DFT results

Formula	Symmetry	Case	Functional	Remark	Electron work function [eV]
rhombohedral Ti3WRu4(11-20) surface	R-3m	t_film = 8.6 Å	HSE06	-	4.69
BaY3Ru	-	(001) slab, approximately 13 Å thick, indexed in the ordered unit cell, with Ca on the outermost Ba sites	r2SCAN	-	2.98
beta-molybdenum monoboride(100) surface	Cmcm	t_film = 4.7 Å	r2SCAN	-	4.29
rhombohedral Mg4Pt2Ag(0001) surface	R-3m	t_film = 14.2 Å	TM	-	3.26
PtGaS	P21	(001) surface, 8.4 Å film	PBEsol	doubtful	4.98
monoclinic NbCrTe5(010) surface	P21/m	t_film = 9.6 Å	PBEsol	-	4.87
cubic Y6Al2O(111) surface	Fm-3m	t_film = 5.5 Å	HISS	-	3.84
tetragonal MgPt2Al(110) surface	P4/mmm	t_film = 10.2 Å	optB88-vdW	-	4.35